[HSE06] baddeleyite (ZrO2), point defect Au_Zr, net spin moment: 0 μB for charge +1, 1 μB for charge 0 (remark: one charge is never the lowest (negative U); from an extrapolated curve; such values missed their lab check): reorganisation energy λ for q = +1, starting at the q = 0 equilibrium geometry = 3.40 eV
[HISS] theta-Al2O3, point defect H_i, net spin moment: 0 μB for charge +1, 1 μB for charge 0 (remark: one charge is never the lowest (negative U); from an extrapolated curve; such values missed their lab check): reorganisation energy λ for q = 0, starting at the q = +1 equilibrium geometry = 3.17 eV, Huang–Rhys factor S for relaxation in charge state 0 from the geometry of charge state +1 = 40
[HSE06] 4H-SiC (P63mc), vanadium (V, which isn't a vacancy) on Si's site next to interstitial H, on the quasi-cubic site of Si, net spin 1 μB at charge -1 and 2 μB at charge -2 (remark: such values missed their lab check): reorganisation energy λ for q = -1, starting at the q = -2 equilibrium geometry = 0.35 eV, Huang–Rhys factor S for relaxation in charge state -1 from the geometry of charge state -2 = 4.0, effective harmonic phonon energy of the q = -1 potential energy curve in the -1/-2 configuration coordinate diagram = 80 meV, reorganisation energy λ for q = -2, starting at the q = -1 equilibrium geometry = 0.35 eV, Huang–Rhys factor S for relaxation in charge state -2 from the geometry of charge state -1 = 4.1, effective harmonic phonon energy of the q = -2 potential energy curve in the -1/-2 configuration coordinate diagram = 78 meV
[HSE06] m-HfO2, nearest-neighbor V_O–Ca_Hf pair, O site, CN = 3 (Hf), d_avg = 2.08 Å, M = 1 μB (q = +1), 0 μB (q = 0) (remark: one charge is never the lowest (negative U); from an extrapolated curve; such values missed their lab check): reorganisation energy λ for q = +1, starting at the q = 0 equilibrium geometry = 1.02 eV, Huang–Rhys factor S for relaxation in charge state +1 from the geometry of charge state 0 = 30
[HISS] monoclinic InGaZnO4 (P2/m, #10), nearest-neighbor F_i–Si_Ga pair, cation-ordered cell, M = 1 μB at charge +1, M = 0 μB at charge 0, metastable structure in charge state 0 (remark: the same atoms are lower as another defect; such values missed their lab check): reorganisation energy λ for q = +1, starting at the q = 0 equilibrium geometry = 1.53 eV, reorganisation energy λ for q = 0, starting at the q = +1 equilibrium geometry = 2.08 eV
[HSE06] α-GaN, nearest-neighbor V_Ga–Cd_Ga pair, net spin moment: 3 μB for charge -1, 2 μB for charge -2 (remark: the spin is unsure; the pair isn't bound at some charges; such values missed their lab check): reorganisation energy λ for q = -1, starting at the q = -2 equilibrium geometry = 0.49 eV, Huang–Rhys factor S for relaxation in charge state -1 from the geometry of charge state -2 = 12, effective harmonic phonon energy of the q = -1 potential energy curve in the -1/-2 configuration coordinate diagram = 34 meV, reorganisation energy λ for q = -2, starting at the q = -1 equilibrium geometry = 0.54 eV, Huang–Rhys factor S for relaxation in charge state -2 from the geometry of charge state -1 = 12, effective harmonic phonon energy of the q = -2 potential energy curve in the -1/-2 configuration coordinate diagram = 37 meV
[HSE06] wurtzite AlN, point defect Ti_Al, net spin moment: 0 μB for charge +1, 1 μB for charge 0 (remark: such values missed their lab check): reorganisation energy λ for q = +1, starting at the q = 0 equilibrium geometry = 0.87 eV, Huang–Rhys factor S for relaxation in charge state +1 from the geometry of charge state 0 = 11, effective harmonic phonon energy of the q = +1 potential energy curve in the +1/0 configuration coordinate diagram = 76 meV, reorganisation energy λ for q = 0, starting at the q = +1 equilibrium geometry = 0.86 eV, Huang–Rhys factor S for relaxation in charge state 0 from the geometry of charge state +1 = 11, effective harmonic phonon energy of the q = 0 potential energy curve in the +1/0 configuration coordinate diagram = 71 meV
[HISS] β-Si3N4, nearest-neighbor O_i–Hf_Si pair, net spin moment: 1 μB for charge -1, 0 μB for charge -2, metastable defect configuration for charge -1 (remark: one charge is never the lowest (negative U); such values missed their lab check): reorganisation energy λ for q = -1, starting at the q = -2 equilibrium geometry = 0.99 eV, Huang–Rhys factor S for relaxation in charge state -1 from the geometry of charge state -2 = 15, effective harmonic phonon energy of the q = -1 potential energy curve in the -1/-2 configuration coordinate diagram = 59 meV, reorganisation energy λ for q = -2, starting at the q = -1 equilibrium geometry = 1.05 eV, Huang–Rhys factor S for relaxation in charge state -2 from the geometry of charge state -1 = 14, effective harmonic phonon energy of the q = -2 potential energy curve in the -1/-2 configuration coordinate diagram = 65 meV
[HSE06] cubic Y2O3, point defect Si_Y, Y site, CN = 6 (O), d_avg = 2.28 Å, M = 0 μB (q = -1), 1 μB (q = -2), metastable at q = -2 (remark: it has rearranged away from the named sites; from an extrapolated curve; such values missed their lab check): reorganisation energy λ for q = -2, starting at the q = -1 equilibrium geometry = 1.14 eV, Huang–Rhys factor S for relaxation in charge state -2 from the geometry of charge state -1 = 31
[DD-r2SCAN] α-quartz SiO2 (P3221, #154), nearest-neighbor Sn_Si–F_O pair, net spin moment: 0 μB for charge +1, 1 μB for charge 0, metastable defect configuration for charge +1 (remark: it has rearranged away from the named sites; such values missed their lab check): reorganisation energy λ for q = +1, starting at the q = 0 equilibrium geometry = 2.13 eV, reorganisation energy λ for q = 0, starting at the q = +1 equilibrium geometry = 2.43 eV
[r²SCAN] beta-Ga2O3, nearest-neighbor V_Ga–Zr_Ga pair, at Ga sites with 4 O neighbors (average 1.84 Å) and 4 O neighbors (average 1.84 Å), spin moment 2 μB in the +2 charge state and 1 μB in the +1 charge state (remark: the same atoms are lower as another defect; one charge is never the lowest (negative U); the spin is unsure; the pair isn't bound at some charges; such values missed their lab check): reorganisation energy λ for q = +1, starting at the q = +2 equilibrium geometry = 2.18 eV
[HISS] diamond cubic Si, nearest-neighbor S_Si–S_Si pair, net spin moment: 0 μB for charge +2, 1 μB for charge +1 (remark: such values missed their lab check): reorganisation energy λ for q = +2, starting at the q = +1 equilibrium geometry = 0.02 eV, Huang–Rhys factor S for relaxation in charge state +2 from the geometry of charge state +1 = 0.78, effective harmonic phonon energy of the q = +2 potential energy curve in the +2/+1 configuration coordinate diagram = 26 meV, reorganisation energy λ for q = +1, starting at the q = +2 equilibrium geometry = 0.02 eV, Huang–Rhys factor S for relaxation in charge state +1 from the geometry of charge state +2 = 0.76, effective harmonic phonon energy of the q = +1 potential energy curve in the +2/+1 configuration coordinate diagram = 26 meV
[HISS] diamond (C), nearest-neighbor H_i–B_C pair, net spin moment: 0 μB for charge 0, 1 μB for charge -1 (remark: the pair isn't bound at some charges; from an extrapolated curve; such values missed their lab check): reorganisation energy λ for q = -1, starting at the q = 0 equilibrium geometry = 3.34 eV
[r²SCAN] ordered Hf0.5Zr0.5O2 (Pc, #7), point defect S_O, 2Hf+1Zr-coordinated O site (mean 2.11 Å), net spin polarization 1 μB in the +3 charge state and 0 μB in the +2 charge state, +3 state taken in its metastable configuration (remark: one charge is never the lowest (negative U); one charge would lose its carrier to a band; from an extrapolated curve; such values missed their lab check): reorganisation energy λ for q = +3, starting at the q = +2 equilibrium geometry = 0.71 eV, Huang–Rhys factor S for relaxation in charge state +3 from the geometry of charge state +2 = 22